DFT results

Crystal & Symmetry & Case & Method & Remark & Change in the relaxed work of separation per B atom (its segregation energy from the crystal to the new surface, negative if it embrittles) [eV] & Relative change in the relaxed work of separation (from the pure crystal's) [%] & Relaxed work of separation (both faces together) [J/m²] \\
\hline
AlN & P6$_{3}$mc, no. 186 & (10$\bar{1}$0) cleavage through a layer of substitutional B on Al sites, B4 structure, planar density of boron atoms 1.62/nm², equivalent to 1 in 4 primitive cells of the plane, zero net cell charge, atomic layers 1.79 Å apart at the cleavage plane, each half ending in Al and N & HSE06 on r2SCAN geometries & not checked against measurements; may depend on the slab's thickness & -2.33 & -12.9 & 4.07 \\